Computed values

At the PBE0@PBE level, hexagonal cadmium sulfide(11$\bar{2}$0) (d$_{slab}$ = 8.4 Å) shows a computed band-gap energy of 3.42 eV. As measured, bulk CdS (greenockite, P63mc) has a band gap of 2.4 eV.